Simulation summary

[r²SCAN with HSE06 band edges + a polaron self-interaction correction] ordered In0.25Al0.75As (P-43m, #215), barium on the indium site, chemically ordered alloy, growth conditions giving the lowest formation energy, Δμ(Ba) = -2.64 eV, Δμ(In) = -0.63 eV with respect to elemental Ba and In (remark: not checked against measurements): energy of formation for net charge 0 with the electron chemical potential at the VBM = 3.38 eV
[r²SCAN with HSE06 band edges] ordered Mg0.125Zn0.875Se (F-43m, #216), arsenic at an interstitial site, ordered alloy, under the most favorable growth conditions for the defect, Δμ_As = 0 eV relative to the elemental phase (remark: a lower state may be missing; not checked against measurements): energy of formation for net charge +2 with the electron chemical potential at the VBM = 1.73 eV, energy of formation for net charge +1 with the electron chemical potential at the VBM = 2.07 eV, energy of formation for net charge 0 with the electron chemical potential at the VBM = 3.49 eV, energy of formation for net charge -1 with the electron chemical potential at the VBM = 5.23 eV, defect formation energy with E_F halfway between the VBM and CBM = 3.32 eV